First-principles data

In6Ag3Sr2(10-10) slab [P-62m, hexagonal], 21.9 Å thin film by SOGGA => work function 3.40 eV
LaCa5N4 [C2/m, monoclinic] by DFT-HSE06 => theoretical band gap 0.00 eV
Pd7LaAs2(100) slab [I4/mmm, tetragonal], 6.2 Å thin film by DFT-PBEsol => work function 4.15 eV
MgO2 [Pa-3, cubic], magnesium-site zirconium (ZrMg), 1 in every 8 substituted by BEEF-vdW => substitution energy -2.09 eV
MgSc3In2 [P-3m1] by PET-OMAD-S (machine-learned potential) => volume 21.7 Å³/atom
Cu5Co3 [R-3m, rhombohedral], copper-site palladium (PdCu) (next to 6 Co and 6 Cu), Pd doping level: 5% by DFT-r2SCAN => density of states within about 0.4 eV of the Fermi level 0.543 states/eV per atom, spin polarisation near the Fermi level -48.76 %, net spin moment of the cell 21.64 μB, largest spin moment on one atom 1.889 μB
GaZn2Ir3(010) slab [Cmmm, orthorhombic], 19.1 Å thin film by DFT-r2SCAN => mean distance to the nearest neighbour 2.583 Å, distance between the film's outermost nuclei 17.29 Å, shortest distance between two atoms 2.550 Å
ZrNa2Cl6 [R-3, rhombohedral], two-dimensional crystal, thickness of 3 layers by r2SCAN+D3(BJ)-ATM => theoretical band gap 4.16 eV
Ca2NF(001) slab [Fd-3m, cubic], 7.4 Å thin film by PBEsol+D3(BJ) => electron affinity 0.55 eV
MoTa3N4(110) slab [P2/m, monoclinic], 5.0 Å thin film by DFT-PBEsol => surface energy 2.31 J/m2
Zn4Mg2S5Se [Cm, monoclinic], neutral sulfur monovacancy (VS) (site 3 of 5), relative to the pure elements, supercell of 36 atoms by r2SCAN+D3(BJ)-ATM => formation energy 4.21 eV
Ca3SrSe4 [Imma, orthorhombic] by DFT-r2SCAN => formation energy -2.32 eV/atom